Ni3Al (Pm-3m), H at a vacancy trap on the Al sublattice, H neighboring 5 Ni, after a single Ni hop from its own site to one normally held by Al / r2SCAN+rVV10 on rescaled r2SCAN geometries (remark: not checked against measurements; run without spin, though r2SCAN would give the crystal moments; run without spin, though it lies lower with spin) / binding energy of interstitial hydrogen to the vacancy excluding ZPE (positive for attraction) 0.18 eV / zero-point-corrected vacancy binding energy E_bind of interstitial H (ZPE from r2SCAN, positive when binding is favorable) 0.18 eV
monoclinic Ga2O3, nickel incorporated on the gallium sublattice (Ni(Ga)), 6-coordinate Ga site, mean Ga–O bond length 2.00 Å, spin-only moments 1 μB (charge 0) and 2 μB (charge -1) / HSE06 + one-dimensional multiphonon theory (remark: a lower electronic state was found; the host also self-traps holes; from an extrapolated curve; other routes probably dominate; such values missed their lab check badly, and real capture can be far faster) / direct nonradiative multiphonon hole capture cross section at T = 300 K, initial charge state -1 3.8e-15 cm² / direct nonradiative multiphonon hole capture cross section at T = 150 K, initial charge state -1 4.5e-15 cm² / direct nonradiative multiphonon hole capture cross section at T = 450 K, initial charge state -1 4.4e-15 cm² / nonradiative hole capture coefficient at 300 K, direct multiphonon emission, for a centre initially in charge state -1 2.3e-08 cm³/s / thermal activation energy of σp near 300 K, hole capture by the defect in charge state -1 0.00 eV
monoclinic (P21/c) Hf0.5Zr0.5O2 with Sr on 3.12% of the cation sites and compensating vacancies on 1.56% of the O sites, clamped to the polar phase's (001) plane at +2% biaxial strain, in its own lowest orientation, one quasi-random Zr16Hf15SrO63 cell / PBEsol (remark: not checked against measurements) / shortest axis of the pseudocubic unit cell 5.141 Å / intermediate edge length of the pseudocubic cell 5.147 Å / pseudocubic long-axis length 5.358 Å
the reaction Ti(C2H4)CpCl2* → TiCpCl2* + C2H4* on Al-terminated γ-TiAl(110) / harmonic transition-state theory on RPBE//rev-vdW-DF2 / log10 kf(200 °C) in s⁻¹ 10.4 / log10 kf(300 °C) in s⁻¹ 10.9 / log10 kf(400 °C) in s⁻¹ 11.3
reaction Rh(EtCp)(cod)* → Rh(cyclo[C(CHCH3)CHCHCHCH])(cod)* + H* on Rh(111) precovered with 1.3 (EtCp) per nm², 1.57 nm² cell, cod: 1,5-cyclooctadiene / harmonic transition-state theory on rev-vdW-DF2 (remark: this method missed its lab check on clean surfaces' barriers; may be too fast, as any rise to the separated fragments isn't counted) / log10 kf(200 °C) in s⁻¹ 10.0 / log10 kf(300 °C) in s⁻¹ 10.5 / log10 kf(400 °C) in s⁻¹ 10.9
β-ZrF4(100), ligand transfer F* + AlCl(CH3)2 → Cl* + AlF(CH3)2, which hands Cl to a top Zr atom (originally bonded to 6 F; already with 1 Cl in place of as many F), 1.54 nm² cell / transition-state theory on rev-vdW-DF2//r2SCAN+rVV10 (remark: r2SCAN+rVV10 missed its lab check on barriers; a higher saddle may lie on the way; a lower path may exist; the products lie above the transition state) / lg(r/s⁻¹) per free surface site at 350 °C, starting from the gas at a pressure of 1 Torr 4.5 / log10 of the rate constant (s⁻¹) from the adsorbed state at 150 °C 4.9 / log10 of the rate constant (s⁻¹) from the adsorbed state at 250 °C 6.3 / log10 of the rate constant (s⁻¹) from the adsorbed state at 350 °C 7.3
Ti (single atom) / free-standing pristine 1L 1H-MoS2, in its adsorbed configuration / r2SCAN+rVV10 (remark: this method missed its lab check) / atom-to-midplane distance of the sheet 2.96 Å
bare W(110), reaction Ru(tmm)(CO)3 → Ru(tmm)(CO)2* + CO* (Ru(tmm)(CO)3 = tricarbonyl(trimethylenemethane)ruthenium) at a full inhibitor layer of acetic acid (bound by AcOH → C2H3O2* + ½ H2; 7.4 per nm²), less one molecule per cell,, 1.48 nm² cell / r2SCAN+rVV10 (remark: not checked against measurements; a lower path may exist; an unconfirmed saddle; the inhibitors move aside, over an unknown barrier) / saddle-point energy relative to the isolated reactants 2.00 eV / reaction barrier from the adsorbed state 2.34 eV / ΔE‡ shift of the TS level by the inhibitor (inhibited − uninhibited, best site on each) 7.73 eV
substitutional silver on an copper site in a-Cu50Zr50, unweighted average over sites / RPBE on r2SCAN geometries (remark: the same calculation in r2SCAN missed its lab check; a learned potential made the glass; only 1 site gave a value; sites were chosen for an easy hop of the host's atom) / difference in vacancy-mediated diffusion activation energy from Cu self-diffusion, taken as barrier difference less vacancy binding energy -0.23 eV
CoSi2 (Fm-3m), neutral silicon-site vacancy (V(Si)), Δμi ≤ 0 and vacancy E_f ≥ 0 as the only bounds on the rich limits, no limits from other compounds / RPBE on r2SCAN geometries (remark: not checked against measurements) / formation energy under Co-rich conditions 1.38 eV / formation energy under Si-rich conditions 2.00 eV
Si(111) with every atop Si site capped by one H atom, ordered monolayer of the alkene C14H25F3 (Si-H* + R-CH=CH2 → Si-CH2CH2R*, R = 12,12,12-trifluorododecyl) / optB88-vdW on rev-vdW-DF2 geometries (remark: not checked against measurements; a small difference, which magnifies errors) / reaction energy per additional molecule as coverage goes from 3.13 to 3.91 nm⁻² (negative if favourable) -3.1 eV
RuAl (Pm-3m), freestanding 0.78 nm thick membrane with (111) surface orientation, made, 9 atomic planes, Al termination on each side, ordered N adsorption on the top surface at 6.5 atoms nm⁻², [1-21] transport at 300 K / PBEsol on rescaled r2SCAN geometries (remark: not checked against measurements) / Sharvin conductance per unit width with EF shifted by -0.2 eV 5.90 G₀/nm / Sharvin conductance per unit width with EF shifted by -0.1 eV 5.08 G₀/nm / Sharvin conductance per unit width with EF shifted by +0.1 eV 4.02 G₀/nm / Sharvin conductance per unit width with EF shifted by +0.2 eV 4.35 G₀/nm
clean (010) face of orthorhombic NiSi (Pnma, shortest axis b), surface Ni atom (bonded to H and 5 Si, and to Al of the adsorbate; 0.2 Å above the adsorbate-free surface's top heavy atom) beside intact adsorbed AlH3(NMe3), 0.89 nm⁻² coverage / r2SCAN ΔSCF on r2SCAN+rVV10 geometries (remark: its lab check passed, but had no case like this; the thin slab distorts; the surface is metastable, as it has a lower form; at best metastable, as a reacted form is lower) / Ni 2p3/2 core-level shift with respect to the substrate line -0.55 eV / initial-state part of BE(Ni 2p3/2) − BE(substrate Ni 2p3/2) -0.35 eV / final-state component of the Ni 2p3/2 CLS (referenced to the substrate line) -0.20 eV
diamond-structure Ge (Fd-3m) in which Al replaces 1.56% of the atoms (N_Al = 6.8×10²⁰ cm⁻³), periodic charge-neutral doping, pristine r2SCAN lattice constants, SOC not included, using the L-valley conduction band edge / HSE06 on r2SCAN geometries (remark: this method missed its lab check) / blue shift of the absorption edge 0.561 eV / optical effective mass of holes m*_opt 0.291 m₀ / unscreened plasma energy ħω_p 1.80 eV
a-InGaZnO4 model prepared by cooling at 3 K/ps, Zn atom (bonded to 3 O; to 4 O without the defect; 1.93 Å from the defect) at an O vacancy (charge 0; the missing O was bonded to 2 Ga and 2 Zn; nearest metals Ga at 1.5 Å, Zn at 1.8 Å, Zn at 1.9 Å, Ga at 2.4 Å and Zn at 3.5 Å) / LAK on r2SCAN geometries (remark: such values missed their lab check; a learned potential made the glass) / ⁶⁷Zn C_Q 24.0 MHz
amorphous indium gallium zinc oxide with an atomic ratio of In:Ga:Zn = 2:1:2, O atom (bonded to 2 In, 1 Ga and 1 Zn; 3.78 Å from the defect) at an O vacancy holding two H (charge +2; as one H on metal and a hydroxyl; the missing O was bonded to 1 In, 1 Ga and 2 Zn; nearest metals Zn at 1.8 Å, Zn at 2.0 Å, Ga at 2.2 Å, In at 2.9 Å and Zn at 3.3 Å) / HSE06 on r2SCAN geometries (remark: such values missed their lab check; a learned potential made the glass; the sign means little, as η is near 1) / ¹⁷O quadrupolar coupling constant C_Q -3.35 MHz